{"formula": "extra Zn atom in porous organosilicate glass (SiCOH) with two methyl groups to three Si", "case": "q = 0 e, averaged over the simulation cells", "xc": "r2SCAN", "remark": "the glass is a bond-switching model", "Bader charge of Zn at the highest-energy point of the migration path [e]": 0.04, "saddle-point net spin moment for migration [μB]": 0, "dNN(Zn) at the migration transition state [Å]": 3.05, "strain energy of the glass at the transition state of migration [eV]": 0.01}
{"formula": "F replacing O in amorphous HfO2 between ruthenium (0001) electrodes", "case": "distance to the outermost electrode plane 9.1 Å, interface 1, in am-HfO2, coordination 3 Hf, sheet density 10.5×10¹³ cm⁻²", "xc": "r2SCAN", "remark": "one site in one model; includes a wider rearrangement of the stack; not checked against measurements", "formation energy with EF at the electrode Fermi level, relative to F2 and O2 molecules [eV]": -1.31}
{"formula": "CH3CH2CH2* dissociation to CH3CH2CH* + H* over the hexagonal MoSi2(10-11) surface with Si termination", "xc": "RPBE//rev-vdW-DF2", "barrier height from the adsorbed reactant to the transition state [eV]": 1.01}
{"formula": "bixbyite indium sesquioxide", "case": "Ni atom occupying an In lattice site, In site surrounded by 6 O atoms averaging 2.18 Å away, m_tot(q = +1) = 0 μB, m_tot(q = 0) = 1 μB", "xc": "r2SCAN + one-dimensional multiphonon theory with HSE06 coupling", "remark": "other routes probably dominate; depends on where the coupling is taken; such values missed their lab check badly, and real capture can be far faster", "direct multiphonon-emission cross section for conduction-band electron capture at room temperature, q = +1 [cm²]": 7.1e-15}